DFT results

| compound | symmetry | system | theory | result |
|---|---|---|---|---|
| Au2ScBO4 | I-4 | - | r2SCAN | N(E) within ~0.2 eV of E_F 0.195 states/eV per atom |
| rhombohedral Ga₃GdO₆ | R3 | - | MACE-MPA-0 (machine-learned potential) | formation energy -2.33 eV per atom |
| monoclinic CaN₂Cl₂ | C2/m | +0.8% biaxial strain in the (001) plane | r2SCAN+rVV10 | calculated band gap 6.06 eV |
| trigonal ordered In₀.₅Ga₀.₅Sb₀.₇₅As₀.₂₅ | P3m1 | - | r2SCAN+rVV10 | N(E) within ~0.2 eV of E_F 0.062 states/eV per atom |